Computed values

- 2H-phase MoSe2 (P63/mmc) with 4.17% Re-for-Mo substitution (dopant concentration 6.7×10²⁰ cm⁻³), bulk layered crystal, periodic array of neutral dopants, at the undoped r2SCAN+rVV10 lattice, no spin-orbit coupling: LAK on r2SCAN+rVV10 geometries (remark: the same calculation in HSE06 missed its lab check) m*_opt ∥ c (undoped host, rigid bands, same n) 0.606 mₑ, Drude effective mass transverse to the c axis of the dopant-free host with the same number of electrons in rigid bands 0.727 mₑ
- Ga-substituted Si3Ge (P-4m2, 0.694% of Si atoms replaced, dopant density 2.5×10²⁰ cm⁻³), ordered alloy, periodic array of neutral dopants, site beside 2 Si and 2 Ge, at the undoped r2SCAN lattice, site symmetry mm2, no spin-orbit coupling: LAK on r2SCAN geometries (remark: the same calculation in HSE06 missed its lab check; another form is close in energy, and other methods may prefer it) Drude optical mass parallel to c for the rigid valence bands of the undoped host with the same number of holes 0.330 mₑ, optical effective mass in the plane normal to c of the pure host with the Fermi level rigidly shifted to give the same hole density 0.332 mₑ
- Zn2SnO4 (P4122) with 12.5% W substitution for Sn (1.5×10²¹ cm⁻³), periodic array of neutral dopants, at the undoped r2SCAN lattice, no spin-orbit coupling: DFT (r2SCAN) (remark: the same calculation in HSE06 missed its lab check; dopant states pin the Fermi level, so the carrier count is an estimate) m*_opt ∥ c (undoped host, rigid bands, same n) 0.337 mₑ, Drude effective mass transverse to the c axis of the dopant-free host with the same number of electrons in rigid bands 0.332 mₑ
- Cl_Se-doped wurtzite CdSe (P63mc, 2.78% of Se sites, 4.9×10²⁰ cm⁻³), periodic array of neutral dopants, at the undoped r2SCAN+rVV10 lattice, no spin-orbit coupling: LAK on r2SCAN geometries (remark: the same calculation in HSE06 missed its lab check) m*_opt ∥ c (undoped host, rigid bands, same n) 0.317 mₑ, Drude effective mass transverse to the c axis of the dopant-free host with the same number of electrons in rigid bands 0.349 mₑ
- Si3Ge (P-4m2) with Tl on 12.5% of the Ge sites (1.5×10²¹ cm⁻³), ordered alloy, periodic array of neutral dopants, at the undoped r2SCAN lattice, no spin-orbit coupling: DFT (r2SCAN) (remark: the same calculation in HSE06 missed its lab check) Drude optical mass parallel to c for the rigid valence bands of the undoped host with the same number of holes 0.374 mₑ, optical effective mass in the plane normal to c of the pure host with the Fermi level rigidly shifted to give the same hole density 0.373 mₑ